Computed values

- the reaction MoO(OH)I2* → MoO2I2* + H* on Mo(321): harmonic transition-state theory on r²SCAN+rVV10//rev-vdW-DF2 (remark: the same calculation in rev-vdW-DF2 missed its lab check on barriers; a bond is so stretched that an adsorbate may be little more than its pieces; the barrier may be far too high, as the path may not begin at the reactant's lowest pose) log10 of the forward rate constant in s⁻¹ at 200 °C 5.9, log10 of the forward rate constant in s⁻¹ at 300 °C 7.1, log10 of the forward rate constant in s⁻¹ at 400 °C 8.0